| Formula | Symmetry | Method | Result |
|---|---|---|---|
| Sr(SeCN)2 | C2/c | r2SCAN+rVV10 | lowest optical vibration at Γ 28 cm⁻¹; highest vibration at Γ, with the longitudinal shift 2116 cm⁻¹ |
| KLi2F3 | P-62m | r2SCAN+rVV10 | lowest optical vibration at Γ 92 cm⁻¹; highest vibration at Γ, with the longitudinal shift 727 cm⁻¹ |
| BiBr3 | R-3 | r2SCAN+rVV10 | lowest optical vibration at Γ 39 cm⁻¹; highest vibration at Γ, with the longitudinal shift 186 cm⁻¹; least principal static permittivity 4.82 |
| AcB6 | Pm-3m | r2SCAN meta-GGA | lowest optical vibration at Γ 206 cm⁻¹; highest vibration at Γ, without the longitudinal shift 1190 cm⁻¹ |
| Tc6Sn2Sb3As9 | C2 | r2SCAN+rVV10 | lowest optical vibration at Γ 80 cm⁻¹; highest vibration at Γ, with the longitudinal shift 312 cm⁻¹ |
| TlPb2Te2Br | I4/mmm | r2SCAN+rVV10 | lowest optical vibration at Γ 14 cm⁻¹; highest vibration at Γ, with the longitudinal shift 126 cm⁻¹; mean frequency of the polar vibrations 36 cm⁻¹ |
| Rb2Na3Nb5O15 | R3c | r2SCAN+rVV10 | lowest optical vibration at Γ 36 cm⁻¹; highest vibration at Γ, with the longitudinal shift 915 cm⁻¹ |
| VO2(OH) | C2 | r2SCAN+rVV10 | lowest optical vibration at Γ 87 cm⁻¹; highest vibration at Γ, with the longitudinal shift 3116 cm⁻¹ |
| NaLi2Al3F12 | C2/c | r2SCAN+rVV10 | lowest optical vibration at Γ 13 cm⁻¹; highest vibration at Γ, with the longitudinal shift 771 cm⁻¹ |
| La2Lu3Pd2Ag2 | I4/mmm | DFT (PBEsol) | lowest optical vibration at Γ 31 cm⁻¹; highest vibration at Γ, without the longitudinal shift 134 cm⁻¹; frequency of La in step with its own copies 67 cm⁻¹ |
| Sb2O3 | P42/nmc | r2SCAN+rVV10 | lowest optical vibration at Γ -68 cm⁻¹; highest vibration at Γ, with the longitudinal shift 750 cm⁻¹ |
| TlAcSnCl6 | P3 | r2SCAN+rVV10 | lowest optical vibration at Γ 21 cm⁻¹; highest vibration at Γ, with the longitudinal shift 244 cm⁻¹; mean frequency of the polar vibrations 54 cm⁻¹ |
| TlSrPS4 | P21/m | r2SCAN+rVV10 | lowest optical vibration at Γ 29 cm⁻¹; highest vibration at Γ, with the longitudinal shift 592 cm⁻¹; least principal static permittivity 7.52 |
| CsGeBrCl2 | P31 | r2SCAN+rVV10 | lowest optical vibration at Γ 26 cm⁻¹; highest vibration at Γ, with the longitudinal shift 288 cm⁻¹; mean frequency of the polar vibrations 63 cm⁻¹ |
| MgAl2Se4 | R-3m | r2SCAN+rVV10 | lowest optical vibration at Γ 42 cm⁻¹; highest vibration at Γ, with the longitudinal shift 481 cm⁻¹; least principal static permittivity 6.42 |
| K2S3 | Cmc21 | r2SCAN+rVV10 | lowest optical vibration at Γ 64 cm⁻¹; highest vibration at Γ, with the longitudinal shift 468 cm⁻¹; mean frequency of the polar vibrations 125 cm⁻¹ |
| KSnAs | P63mc | r2SCAN+rVV10 | lowest optical vibration at Γ 39 cm⁻¹; highest vibration at Γ, with the longitudinal shift 223 cm⁻¹ |
| In2TeSeCl2 | Cm | r2SCAN+rVV10 | lowest optical vibration at Γ 33 cm⁻¹; highest vibration at Γ, with the longitudinal shift 311 cm⁻¹ |
| CdGaSbS | R3m | r2SCAN+rVV10 | lowest optical vibration at Γ 44 cm⁻¹; highest vibration at Γ, with the longitudinal shift 344 cm⁻¹ |
| Sc2AlN | P63/mmc | r2SCAN meta-GGA | lowest optical vibration at Γ 87 cm⁻¹; highest vibration at Γ, without the longitudinal shift 463 cm⁻¹ |
| fischesserite Ag3AuSe2 | - | r2SCAN+rVV10 | lowest optical vibration at Γ 30 cm⁻¹; highest vibration at Γ, with the longitudinal shift 213 cm⁻¹ |
| Sr3As10P4 | P21/c | r2SCAN+rVV10 | lowest optical vibration at Γ 31 cm⁻¹; highest vibration at Γ, with the longitudinal shift 362 cm⁻¹ |
| KI3Cl2 | P21/m | r2SCAN+rVV10 | lowest optical vibration at Γ 15 cm⁻¹; highest vibration at Γ, with the longitudinal shift 263 cm⁻¹ |
| HfSe2I2 | C2/m | r2SCAN+rVV10 | lowest optical vibration at Γ 47 cm⁻¹; highest vibration at Γ, with the longitudinal shift 315 cm⁻¹ |